compound	symmetry	case	functional	remark	formation energy E_f [eV]
Ru2LaSb2	P4/nmm, #129	neutral La vacancy defect, 30-atom supercell, elemental reference states	r²SCAN+SOC	doubtful: it includes the strain energy of another functional's geometry	4.57
AuLaCaGe	F-43m, #216	neutral B interstitial defect, 32-atom supercell, elemental reference states	GGA-PBEsol	-	1.72
Sr2Pd4GeBi3	P-4m2, #115	neutral Pd vacancy defect (site 2 of 3), 30-atom supercell, elemental reference states	r²SCAN	-	0.68
CdSr2As2	Cmc21, #36	neutral Cd vacancy defect, 30-atom supercell, elemental reference states	revTPSS	doubtful: it includes the strain energy of another functional's geometry	2.14
Al5Fe	I4/mcm, #140	neutral Al vacancy defect (2-fold site), Al-rich limit, 24-atom supercell	r²SCAN	-	1.74
K2Hg2AsSb	P3m1	neutral As-on-Sb antisite, 24-atom cell, from the pure elements	r²SCAN	doubtful	-0.08
CoRuTaMg	F-43m, #216	neutral Ta vacancy defect, 32-atom supercell, elemental reference states	PET-OMat-S (machine-learned potential)	-	4.24
ordered InP0.5Sb0.5	Pm, #6	neutral P vacancy defect (site 2 of 3), 24-atom supercell, elemental reference states	r²SCAN+rVV10	-	2.57
ordered GaP0.875As0.125	Fmm2, #42	neutral P self-interstitial, 32-atom supercell, elemental reference states	HSE	doubtful: it includes the strain energy of another functional's geometry	4.16
ordered TiTa0.25Nb0.75C2	C2/m, #12	neutral Nb-on-Ti antisite (site 2 of 2), 48-atom supercell, elemental reference states	r²SCAN+SOC	doubtful: it includes the strain energy of another functional's geometry	0.79
ordered Cd0.125Hg0.125Zn0.75Te	Cm, #8	neutral Cd self-interstitial, 32-atom supercell, elemental reference states	optB88-vdW	doubtful: it includes the strain energy of another functional's geometry	0.83
ordered PbSe0.5Te0.5	Pmmn, #59	neutral Te-on-Se antisite, 32-atom supercell, elemental reference states	DFT-LDA	doubtful: it includes the strain energy of another functional's geometry	0.30
ZrSnO3	R-3, #148	neutral O vacancy defect, 40-atom supercell, elemental reference states	r²SCAN+rVV10	-	5.89
AlB2P3	P3m1, #156	neutral Al vacancy defect (site 2 of 2), 36-atom supercell, elemental reference states	SCAN+rVV10	doubtful: it includes the strain energy of another functional's geometry	1.80
In3Ag3Ni4	P-3m1, #164	neutral C interstitial defect, 30-atom supercell, elemental reference states	HSE	doubtful: it includes the strain energy of another functional's geometry	0.54
ordered Hf0.5Zr0.5NbN2	P3m1, #156	neutral Nb-on-Zr antisite, 32-atom supercell, elemental reference states	BEEF-vdW	doubtful: it includes the strain energy of another functional's geometry	1.02